{"compound": "Cu2MnGeS4", "space_group": "Pmn21, orthorhombic", "method": "r2SCAN", "free path beyond which half of the heat is carried at 300 K by the Boltzmann equation in r2SCAN [nm]": 119.0, "share of the heat-carrying phonons' scattering that is by four-phonon collisions at 300 K by the Boltzmann equation in r2SCAN [%]": 14.2}
{"compound": "YInTe2", "space_group": "R-3m", "method": "r2SCAN+rVV10", "free path beyond which half of the heat is carried at 300 K by the Boltzmann equation in r2SCAN [nm]": 12.4, "share of the heat-carrying phonons' scattering that is by four-phonon collisions at 300 K by the Boltzmann equation in r2SCAN [%]": 20.4}
{"compound": "SnGeO3", "space_group": "R-3, rhombohedral", "method": "r2SCAN+rVV10", "free path beyond which half of the heat is carried at 300 K by the Boltzmann equation in r2SCAN [nm]": 205.2, "mean lattice thermal conductivity with one isotope of each element at 300 K by the Boltzmann equation in r2SCAN [W/(m K)]": 21.58, "share of the heat-carrying phonons' scattering that is by four-phonon collisions at 300 K by the Boltzmann equation in r2SCAN [%]": 2.6}
{"compound": "Ca3Ga2Sn2GeO12", "space_group": "I41/acd", "method": "r2SCAN", "free path beyond which half of the heat is carried at 300 K by the Boltzmann equation in r2SCAN [nm]": 53.6, "share of the heat-carrying phonons' scattering that is by four-phonon collisions at 300 K by the Boltzmann equation in r2SCAN [%]": 3.5}
{"compound": "Y2FeCrO6", "space_group": "P21/c", "method": "r2SCAN", "free path beyond which half of the heat is carried at 300 K by the Boltzmann equation in r2SCAN [nm]": 49.1, "share of the heat-carrying phonons' scattering that is by four-phonon collisions at 300 K by the Boltzmann equation in r2SCAN [%]": 7.6}
{"compound": "HfSnO3", "space_group": "R-3, rhombohedral", "method": "r2SCAN+rVV10", "free path beyond which half of the heat is carried at 300 K by the Boltzmann equation in r2SCAN [nm]": 155.6, "mean lattice thermal conductivity with one isotope of each element at 300 K by the Boltzmann equation in r2SCAN [W/(m K)]": 13.21, "share of the heat-carrying phonons' scattering that is by four-phonon collisions at 300 K by the Boltzmann equation in r2SCAN [%]": 5.3}
{"compound": "In2BiP", "space_group": "I-42d", "method": "r2SCAN", "free path beyond which half of the heat is carried at 300 K by the Boltzmann equation in r2SCAN [nm]": 150.7, "share of the heat-carrying phonons' scattering that is by four-phonon collisions at 300 K by the Boltzmann equation in r2SCAN [%]": 20.3, "rise in the lattice thermal conductivity in r2SCAN at 300 K with one isotope of each element [%]": 0.07}
{"compound": "perovskite Mn2CrSbO6", "method": "r2SCAN", "free path beyond which half of the heat is carried at 300 K by the Boltzmann equation in r2SCAN [nm]": 41.4, "share of the heat-carrying phonons' scattering that is by four-phonon collisions at 300 K by the Boltzmann equation in r2SCAN [%]": 22.3}
{"compound": "IrF4", "space_group": "Fdd2", "method": "r2SCAN", "free path beyond which half of the heat is carried at 300 K by the Boltzmann equation in r2SCAN [nm]": 40.6, "share of the heat-carrying phonons' scattering that is by four-phonon collisions at 300 K by the Boltzmann equation in r2SCAN [%]": 12.2}
{"compound": "K2GdCl5", "space_group": "Pnma, orthorhombic", "method": "r2SCAN+rVV10", "free path beyond which half of the heat is carried at 300 K by the Boltzmann equation in r2SCAN [nm]": 12.2, "share of the heat-carrying phonons' scattering that is by four-phonon collisions at 300 K by the Boltzmann equation in r2SCAN [%]": 10.7}
{"compound": "Ca2YbO3", "space_group": "P-3m1", "method": "r2SCAN", "free path beyond which half of the heat is carried at 300 K by the Boltzmann equation in r2SCAN [nm]": 16.5, "share of the heat-carrying phonons' scattering that is by four-phonon collisions at 300 K by the Boltzmann equation in r2SCAN [%]": 7.5}
{"compound": "FeZrSbO6", "space_group": "P312, trigonal", "method": "r2SCAN", "free path beyond which half of the heat is carried at 300 K by the Boltzmann equation in r2SCAN [nm]": 55.1, "share of the heat-carrying phonons' scattering that is by four-phonon collisions at 300 K by the Boltzmann equation in r2SCAN [%]": 3.0}
{"compound": "α-Mg2SiO4", "method": "r2SCAN", "free path beyond which half of the heat is carried at 300 K by the Boltzmann equation in r2SCAN [nm]": 29.7, "share of the heat-carrying phonons' scattering that is by four-phonon collisions at 300 K by the Boltzmann equation in r2SCAN [%]": 4.0}
{"compound": "Y6MnSi2S14", "space_group": "P3, trigonal", "method": "r2SCAN", "free path beyond which half of the heat is carried at 300 K by the Boltzmann equation in r2SCAN [nm]": 39.0, "share of the heat-carrying phonons' scattering that is by four-phonon collisions at 300 K by the Boltzmann equation in r2SCAN [%]": 5.7}
{"compound": "In5SnSb3Te", "space_group": "P1, triclinic", "method": "r2SCAN+rVV10", "free path beyond which half of the heat is carried at 300 K by the Boltzmann equation in r2SCAN [nm]": 158.5, "share of the heat-carrying phonons' scattering that is by four-phonon collisions at 300 K by the Boltzmann equation in r2SCAN [%]": 18.5, "rise in the lattice thermal conductivity in r2SCAN with dispersion forces at 300 K with one isotope of each element [%]": 0.46}
{"compound": "defect chalcopyrite MnGa2S4", "method": "r2SCAN", "free path beyond which half of the heat is carried at 300 K by the Boltzmann equation in r2SCAN [nm]": 122.9, "share of the heat-carrying phonons' scattering that is by four-phonon collisions at 300 K by the Boltzmann equation in r2SCAN [%]": 9.1}
{"compound": "Ca2FeN2", "space_group": "C2/m, monoclinic", "method": "r2SCAN", "free path beyond which half of the heat is carried at 300 K by the Boltzmann equation in r2SCAN [nm]": 39.3, "share of the heat-carrying phonons' scattering that is by four-phonon collisions at 300 K by the Boltzmann equation in r2SCAN [%]": 4.9}
{"compound": "Mo2O3", "space_group": "R-3c, rhombohedral", "method": "r2SCAN", "free path beyond which half of the heat is carried at 300 K by the Boltzmann equation in r2SCAN [nm]": 72.9, "share of the heat-carrying phonons' scattering that is by four-phonon collisions at 300 K by the Boltzmann equation in r2SCAN [%]": 1.0}
{"compound": "GeSiTe3", "space_group": "P-31m, trigonal", "method": "r2SCAN+rVV10", "free path beyond which half of the heat is carried at 300 K by the Boltzmann equation in r2SCAN [nm]": 30.4, "share of the heat-carrying phonons' scattering that is by four-phonon collisions at 300 K by the Boltzmann equation in r2SCAN [%]": 6.0}
{"compound": "hübnerite (MnWO4)", "method": "r2SCAN", "free path beyond which half of the heat is carried at 300 K by the Boltzmann equation in r2SCAN [nm]": 21.5, "share of the heat-carrying phonons' scattering that is by four-phonon collisions at 300 K by the Boltzmann equation in r2SCAN [%]": 5.0}
{"compound": "Cu2HgGeTe3S", "space_group": "Cm, monoclinic", "method": "r2SCAN+rVV10", "free path beyond which half of the heat is carried at 300 K by the Boltzmann equation in r2SCAN [nm]": 78.8, "share of the heat-carrying phonons' scattering that is by four-phonon collisions at 300 K by the Boltzmann equation in r2SCAN [%]": 19.6}
{"compound": "In2BiAs", "space_group": "I-42d, tetragonal", "method": "r2SCAN+rVV10", "free path beyond which half of the heat is carried at 300 K by the Boltzmann equation in r2SCAN [nm]": 193.0, "share of the heat-carrying phonons' scattering that is by four-phonon collisions at 300 K by the Boltzmann equation in r2SCAN [%]": 24.0}
{"compound": "SrZrP2", "space_group": "R-3m, rhombohedral", "method": "r2SCAN", "free path beyond which half of the heat is carried at 300 K by the Boltzmann equation in r2SCAN [nm]": 28.3, "share of the heat-carrying phonons' scattering that is by four-phonon collisions at 300 K by the Boltzmann equation in r2SCAN [%]": 6.1, "rise in the lattice thermal conductivity in r2SCAN at 300 K with one isotope of each element [%]": 2.4}
{"compound": "La2WN3", "space_group": "Immm", "method": "r2SCAN", "free path beyond which half of the heat is carried at 300 K by the Boltzmann equation in r2SCAN [nm]": 13.6, "share of the heat-carrying phonons' scattering that is by four-phonon collisions at 300 K by the Boltzmann equation in r2SCAN [%]": 6.0}